First-principles data

According to r2SCAN, PtSi3As2 (P1) (at 300 K) has a phonon thermal conductivity along the a axis of 24 W/(m·K), a lattice thermal conductivity along the b axis of 26 W/(m·K) and a κ_L,c of 24 W/(m·K). According to r2SCAN+U, CoF₆Mg (R-3) (temperature: 600 K) has a phonon thermal conductivity (κ_ph) of 4.1 W/(m·K), a κ_L (isotopically pure) of 4.1 W/(m·K), a lattice contribution to the thermal conductivity with 100 nm grains of 3.5 W/(m·K), a lattice thermal diffusivity α_L of 1.2 mm²/s, an isochoric heat capacity per unit volume of 3.46 MJ/(m³ K) and a heat-capacity-weighted anharmonic phonon linewidth as a percentage of frequency of 5.0.